Simulation summary

[r2SCAN+rVV10 with HSE06 band edges] rhombohedral Ba₂NF(10-14) covered by cubic SiGe(110): VBO (film − the substrate) = 0.525 eV, CBO (film − the substrate) = -0.305 eV
[r2SCAN+rVV10 with HSE06 band edges] P63mc CdSe(0001)B on R-3m SnSb2Te4(0001), fit 2: VBO (film − the substrate) = -0.343 eV, CBO (film − the substrate) = 0.896 eV
[r2SCAN+rVV10 with HSE06 band edges] trigonal BeF₂(10-11) covered by cubic SrF₂(110): VBO (film − the substrate) = 2.73 eV, CBO (film − the substrate) = 0.734 eV
[r2SCAN+rVV10 with HSE06 band edges] tetragonal ZrO₂(100) covered by cubic Si(100): VBO (film − the substrate) = 4.31 eV, CBO (film − the substrate) = -0.270 eV [lab value: the interface of Si with ZrO2: conduction band offset = 1.4 eV (ZrO2's edge is the higher, from valence band offset and gap, photoemission); the interface of Si with ZrO2 (amorphous): valence band offset = 3.15 eV (Si's edge is the higher, film, ultrathin evaporated ZrO2 on Si(001))]
[r2SCAN+rVV10 with HSE06 band edges] rhombohedral LaSb₅O₁₂(10-11) covered by cubic SrF₂(111), fit 2: VBO (film − the substrate) = -1.51 eV, CBO (film − the substrate) = 2.86 eV
[r2SCAN+rVV10 with HSE06 band edges] hexagonal MgTe(10-10) covered by cubic Ar(100): VBO (film − the substrate) = -4.95 eV, CBO (film − the substrate) = 2.35 eV
[r2SCAN+rVV10 with HSE06 band edges] Fm-3m MgO(100) on Pnma SrZrO3(010): VBO (film − the substrate) = 0.232 eV, CBO (film − the substrate) = 1.62 eV
[r2SCAN+rVV10 with HSE06 band edges] rhombohedral BiFeO₃(11-20) covered by orthorhombic NaMgF₃(001): VBO (film − the substrate) = -3.78 eV, CBO (film − the substrate) = 2.44 eV
[r2SCAN+rVV10 with HSE06 band edges] Fm-3m CaF2(110) on Cc Cu2GeSe3(010): VBO (film − the substrate) = -5.54 eV, CBO (film − the substrate) = 3.47 eV
[r2SCAN+rVV10 with HSE06 band edges] monoclinic YNbO₄(010) covered by monoclinic YTaO₄(010): VBO (film − the substrate) = 0.0162 eV, CBO (film − the substrate) = 0.465 eV
[r2SCAN+rVV10 with HSE06 band edges] tetragonal PbTiO₃(100) covered by cubic CaS(100): VBO (film − the substrate) = 0.991 eV, CBO (film − the substrate) = 1.53 eV
[r2SCAN+rVV10 with HSE06 band edges] rhombohedral NiBr₂(0001) covered by hexagonal AlN(0001)A: VBO (film − the substrate) = 0.0995 eV, CBO (film − the substrate) = 2.46 eV
[r2SCAN+rVV10 with HSE06 band edges] hexagonal GaN(11-20) covered by orthorhombic LaInO₃(110): VBO (film − the substrate) = -1.47 eV, CBO (film − the substrate) = -0.318 eV
[r2SCAN+rVV10 with HSE06 band edges] P42/mnm MgF2(100) on R3c LiTaO3(11-20): VBO (film − the substrate) = -2.11 eV, CBO (film − the substrate) = 2.28 eV
[r2SCAN+rVV10 with HSE06 band edges] P21/c HfO2(11-1) on Immm Rb2PtS2(013): VBO (film − the substrate) = -2.58 eV, CBO (film − the substrate) = 0.670 eV
[r2SCAN+rVV10 with HSE06 band edges] trigonal BaMg₂Bi₂(0001) covered by cubic GaSb(110): VBO (film − the substrate) = -0.160 eV, CBO (film − the substrate) = -0.116 eV